Calculated properties

* La5 Sb3 (P6_3/mcm): DFT (r2SCAN) (remark: the magnetic order is undecided) net magnetic moment μ 0.22 μB per atom
* hafnium(IV) oxide (Pbcn), non-spin-polarized: hybrid DFT (HSE06) calculated E_g 6.40 eV [experiment: HfO2 (phase not stated): band gap 6.0 eV (gate dielectric)]
* As3 Cd3 Cs1 Ge1 Hg3 Se12(13-41) surface (R3): r2SCAN+rVV10 (remark: perhaps lowered by a distortion) γ_surf 0.52 J/m^2
* Ga3 Ni8 Ti1 (Pmma): DFT (r2SCAN) modulus of rigidity 84 GPa, elastic modulus 221 GPa
* Al1 B4 Ho1 (P6/mmm): DFT (r2SCAN) room-temperature resistivity 12.9 μΩ-cm
* Nb2 O9 V4 (Pbcn): r2SCAN+U net magnetic moment μ 0.00 μB per atom
* AlB2-type yttrium diboride (P6/mmm), spin-orbit: if heavy: DFT (r2SCAN) ρ(300 K) for 8 nm × 8 nm wire (r2SCAN, SOC-corrected where applicable) 27.4 μΩ-cm
* Ag2 P1 Pd6 (Fm-3m): DFT (r2SCAN) K_0 149 GPa
* Ag3 Ba6 K1 Te14 (P6_3/mcm): hybrid DFT (HSE06) calculated lowest direct bandgap 1.55 eV
* Fe3 Mn4 N8 Zn1 (P-4m2), double counting: fixed, bands: r2scan, kelvin: 600, wavelength: 5000: r2SCAN+DMFT at 600 K with no U on the anions and a fixed double counting PM-phase bandgap E_g in the DMFT calculation of optical spectra 0.0 eV, reflectance at a wavelength of 5000 nm from dynamical mean-field theory 81 %, DMFT absorption coefficient at 5000 nm 23.3 per μm, conductivity spectral weight from 0 to 0.5 eV in DMFT, normalised to its band-theory value 103 %, share of incident solar energy absorbed by a flat surface in DMFT 37 %, DMFT-calculated visible light transmission (VLT) through a 10 nm metal layer 29 %
* Mn1 O4 Rh2 (Fd-3m): r2SCAN+U enthalpy of formation -1.33 eV per atom
* N1 O5 Sc6 (P-3m1): DFT (PBEsol) logarithmic average phonon frequency ω_log 29.8 meV, London penetration depth λ_L in the clean limit 44 nm, superconducting coherence length in the clean limit 70 nm, Fermi-surface variation of the superconducting energy gap Δ 51 %, electron–phonon coupling constant times mean square phonon energy 820 meV²